Simulation summary

crystal  symmetry  system  theory  remark  result  experiment
TiRh₂Al₅  Cm  under uniaxial strain of +1.6% in the [001] direction, other dimensions fixed  LDA  -  mean density of states in a window of roughly ±0.2 eV centred on EF 0.549 states/eV per atom  -
ordered In₀.₆₂₅Al₀.₃₇₅P₀.₁₂₅Sb₀.₈₇₅  Pmm2  lattice fixed to that of Ga₅Al₃PSb₇  r²SCAN  -  mean nearest-neighbor separation 2.568 Å; average In-site bond length (4 nearest neighbors) 2.680 Å  -
HfSn₄S₄Se₆  P3m1  +1% biaxial strain parallel to (0001)  GW (G0W0@PBE)  -  calculated minimum direct band gap 1.600 eV; median optical transition energy 5.308 eV  -
Ca2CrP3  P-1  -  AM05  -  mean density of states in a window of roughly ±0.4 eV centred on EF 0.443 states/eV per atom  -
Cu₃In₂  P-3m1  -  r²SCAN  -  mean density of states in a window of roughly ±0.2 eV centred on EF 0.235 states/eV per atom  -
BaZn₃Si  P4/nmm  -  r²SCAN  -  mean density of states in a window of roughly ±0.2 eV centred on EF 0.385 states/eV per atom  -
La₃Y₃P₂As₄  C2  ε_[010] = +1.5%, uniaxial  PBEsol  -  mean density of states in a window of roughly ±0.4 eV centred on EF 0.166 states/eV per atom; elastic strain energy 1.805 meV/atom; σ (uniaxial, tension positive) 1.528 GPa  -
Rb₂CsRuF₆  Fm-3m  -  TPSS  -  magnetic moment 0.10 μ_B/atom  -
Sc₆Ag₂Ga₃Sn  I4mm  -  MACE-MPA-0 (machine-learned potential)  -  minimum optical phonon frequency ω_min at the Γ point (imaginary modes negative) 54.62 cm-1  -
ordered In₀.₅Al₀.₅Sb  R3m  +2% biaxial strain parallel to (0001)  PBEsol  doubtful: the gap is so narrow that the bands may be inverted  hole conductivity effective mass (directional harmonic mean) 0.267 m_0  -
Na₂AlH₅  P4/mmm  +2.4% biaxial strain parallel to (110)  EV93  -  calculated minimum direct band gap 2.921 eV  -
VFe₂Pt₂  C2/m  -  PBEsol  doubtful  calculated band gap 0.00 eV  -
LaCuSb2O7Cl  P4/mmm  -  HSE06  -  magnetic moment 0.09 μ_B/atom  -
tellurium dioxide  C2/c  shear strain of +3% between the [100] and [010] directions  HSE06+BSE  -  E_opt (first bright exciton) 4.157 eV; index of refraction at 589 nm (excitons included) 2.235  unstrained TeO2 (phase not stated): refractive index 2.26 (single crystal, at 630 nm, anomalous Bragg diffraction geometry)
L12 titanium trialuminide  -  ε_[110] = -1%, uniaxial  PET-MAD-S 1.6 (machine-learned potential)  without LO-TO splitting  highest-frequency Γ mode without LO–TO splitting 370 cm-1  -
Yb3Ag2HgGe3  Imm2  -  HSE12s  doubtful: it includes the strain energy of another functional's geometry  ΔE relative to the Amm2 configuration 0.647 meV/atom  -